crystal  symmetry  case  functional  remark  result
γ′-TiCo3  -  -2.4% isotropic strain within the (110) plane  LDA  doubtful: the cells may be in different spin or electronic states, so their differences needn't come from the stated change  density of states N(E) averaged over approximately EF ± 0.2 eV 1.443 states/eV per atom; average vF 2.306 10⁵ m/s; spin polarisation in the vicinity of the Fermi level -12.99 %
ilmenite-type SnTiO3  R-3  -  vdW-DF-cx  -  V/N 15.1 Å³/atom
ordered SnS0.4Se0.4Te0.2  R3m, rhombohedral  under biaxial strain of +2.4% in the (10-10) plane, other dimensions fixed  PET-OMat-S (machine-learned potential)  -  lowest ω_opt(Γ) (< 0 if imaginary) 24.79 cm^-1
Cs2ZnCl5  P4/mmm, tetragonal  -  optB88-vdW  -  formation enthalpy -1.73 eV per atom